Calculated properties

Calculations on BaSrZr2O6 (No. 44) with LMBJ yield a CBM effective mass of 0.77 m₀.
With PET-OMat-S+D3(BJ) (machine-learned potential), we obtain for AgHSe (Aem2) a formation energy from the elements of 0.01 eV per atom.